| compound | symmetry | case | theory | remark | result |
|---|---|---|---|---|---|
| Li on Nb's site in amorphous NbN | - | mean over sites | RPBE on r2SCAN geometries | not checked against measurements; a learned potential made the glass; some hops end in hardly any well; only 2 sites gave a value; sites were chosen for an easy hop of the host's atom | energy barrier for hopping into an adjacent Nb vacancy 0.39 eV; vacancy-hop activation energy relative to Nb self-diffusion (migration barrier difference minus binding energy) -1.81 eV |
| gas-phase oxidative addition Rh(EtCp) + H2O → RhH(EtCp)(OH) | - | - | transition-state theory with Eckart tunneling on PBE0-D3(BJ)//ωB97X-D3(BJ) | the same calculation in ωB97M-V missed its lab check on rates; needs a change of spin, so may be far slower; another path, which needs no crossing of spins, may set the rate; may be far slower at low pressure | log10 k (k in cm³ molecule⁻¹ s⁻¹, 100 °C, singlet path, high-pressure limit) -17.4; log10 k (k in cm³ molecule⁻¹ s⁻¹, 200 °C, singlet path, high-pressure limit) -16.8; log10 k (k in cm³ molecule⁻¹ s⁻¹, 300 °C, singlet path, high-pressure limit) -16.3; log10 k (k in cm³ molecule⁻¹ s⁻¹, 400 °C, singlet path, high-pressure limit) -15.9 |
| reaction intermediate for cleavage of the Y–O bond in Y(OH)₂(H₂O)-OY(OH)₂(H₂O) (Y₂O₃ cluster model) by HCl in aqueous solution | - | 3 further explicit waters, etchant at 1 mol/L, its parts already together, a path on which the metal first binds the new group; at this point: with the bond whole and a new group other than water on the metal | B3LYP-D4/C-PCM | - | new bond–leaving group bond angle 160 degrees |
| Ga at a Σ = 11 (332)[11̄0] symmetric tilt GB in body-centred cubic Mo | - | solute at the most compressed Mo site of the GB, 1 atom per 0.93 nm² | DFT-r2SCAN | this method missed its lab check | segregation energy from substitutional solution in bulk molybdenum (negative when the solute is bound) 0.25 eV |
| Ga/P co-doped tetragonal Hf₀.₅Zr₀.₅O₂ (P42/nmc) with 9.38% Ga and 9.38% P on the cation sites | - | zero stress, one Hf₁₃Zr₁₃Ga₃P₃O₆₄ special quasirandom structure (SQS) | DFT-PBEsol | not checked against measurements; the tetragonal cell is distorted, and is tetragonal only on average | smallest pseudocubic lattice constant 5.041 angstrom; intermediate edge length of the pseudocubic cell 5.047 angstrom; longest edge of the pseudocubic cell 5.171 angstrom |
| 3C-SiC | F-43m | Fe on Si's site, 3C polytype, charge +2, spin 1, about Td symmetry, nucleus: Si with 4 C at 1.87 to 1.92 Å, 3.11 Å from the atom with the most spin, mean of 12 alike | PBEsol on HSE06 geometries | may be spin-contaminated; the isotropic part lacks core polarization | Si-29 contact hyperfine constant -8.87 MHz; ²⁹Si anisotropic hyperfine parameter b (with A∥ = a + 2b) -1.59 MHz |
| amorphous mixed oxide of indium, gallium and zinc in the atomic proportions 2:3:1 | - | O atom (bonded to 1 In and 2 Ga; 3.09 Å from the defect) at interstitial H (charge +1; as a hydroxyl; nearest metals Ga at 2.5 Å, In at 2.6 Å, Ga at 2.7 Å, In at 2.9 Å and Ga at 2.9 Å) | HSE06 on r2SCAN geometries | such values missed their lab check; a learned potential made the glass | ¹⁷O quadrupolar coupling constant C_Q 5.83 MHz |
| a single W adatom on one layer of pseudomorphic Ir on Cu(111) | - | - | transition-state theory on RPBE | not checked against measurements; the adatom is metastable, as it's lower once it enters or rearranges the surface; the adatom is partly embedded, or the surface buckles under it; the added element's arrangement is assumed; the prefactor is assumed, and may be tenfold off | hopping rate per path in the easiest direction at 25 °C 8600 s⁻¹; hopping rate per path in the easiest direction at 100 °C 650000 s⁻¹; hopping rate per path in the easiest direction at 250 °C 9.8e+07 s⁻¹; hopping rate per path in the easiest direction at 400 °C 1.7e+09 s⁻¹ |
| chlorine at the coincidence-lattice interface of molybdenum (110) with the (0001) face of β-phase Si₃N₄ | - | Mo replaced by a solute atom 0.6 Å from the interface, coverage one solute per 1.05 nm², 15 and 2 surface cells matched, relative rotation 19.5°, Si₃N₄ strained 3.6% and 1.5% | DFT-r2SCAN | not checked against measurements; an idealized interface, with no sites tried inside the Si3N4; a lower structure may exist; a lower, rearranged form isn't counted; the solute relaxes over 1 Å off that site | segregation energy from substitutional solution in bulk molybdenum (negative when the solute is bound) -2.39 eV |
| rhombohedral perovskite LaAlO₃ | - | iron dopant on an aluminum site, spin-polarized, total moment 4 μB at charge state +1 and 5 μB at charge state 0 | DFT-r2SCAN | such values missed their lab check | emission linewidth at 0 K for electron capture by the +1 charge state 0.61 eV |
| tin-doped ZrO₂, monoclinic P21/c polymorph, 6.25% cation-site doping | - | polar-phase (001) in-plane lattice, ε∥ = -2%, this phase in its lowest-energy epitaxial orientation, single quasirandom Zr₃₀Sn₂O₆₄ supercell | DFT (LDA) | not checked against measurements | total energy relative to the ferroelectric orthorhombic (Pca2_1) film -26.0 meV per formula unit |
| the gas-phase ligand exchange SnH3Cl + SiH4 → SnH4 + SiH3Cl | - | - | transition-state theory with Eckart tunneling on PW6B95-D3(BJ)//ωB97X-D3(BJ) | not checked against measurements | log10 of the high-pressure-limit rate constant (cm³ molecule⁻¹ s⁻¹) at 100 °C -33.2; log10 of the high-pressure-limit rate constant (cm³ molecule⁻¹ s⁻¹) at 200 °C -28.7; log10 of the high-pressure-limit rate constant (cm³ molecule⁻¹ s⁻¹) at 300 °C -25.8; log10 of the high-pressure-limit rate constant (cm³ molecule⁻¹ s⁻¹) at 400 °C -23.7 |
| ZnTe | #216 | vacant zinc site, spin-polarized, total moment 0 μB at charge state 0 and 1 μB at charge state -1 | HISS | the spin is unsure | mass-weighted lattice relaxation ΔQ between the 0 and -1 charge states 14.82 amu^½ Å; largest atomic displacement between the 0 and -1 charge states 0.81 angstrom |
| Si₀.₅Ge₀.₅(100) with each dimer bearing OH at its Si end and H at its Ge end, on alternating sides from dimer to dimer along the row | - | band of the bend of GeH bonded to three Si (2 modes per cell) at the reacting site before the step O-H* + SiMe3(NMe2) → O-SiMe3* + HNMe2, in-plane cell area of 1.2 nm² | DFT-PBEsol | not checked against measurements; one random arrangement of the alloy; rough, from few k-points | total in-plane IR intensity per cell (both components added) 660 km/mol |
| initially clean rutile SnO₂(110) with 3.1 O atoms per nm² each replaced by 2 Br atoms | - | removal of one surface atom as SnBr4(g), surface area of 1.29 nm² per cell | RPBE//r2SCAN+rVV10 | not checked against measurements; an upper bound; sensitive to the slab's thickness | minimum removal energy over the sites sampled, any ligands coming from the surface 0.24 eV |
| bare (111)-oriented rhodium surface | - | Cl atom (in Cl2MoO; bonded to Mo, and to Rh of the surface) of reacted MoOCl4 (split into Cl2MoO (on Rh) and 2 × Cl (on Rh)), surface coverage 1.01 nm⁻² | RPBE ΔSCF on r2SCAN+rVV10 geometries | not checked against measurements; other products may be lower | Cl 2p3/2 BE shift (after adding the work function of the surface without adsorbates, reference: Cl attached to Mo in MoOCl₄ vapor) -1.96 eV |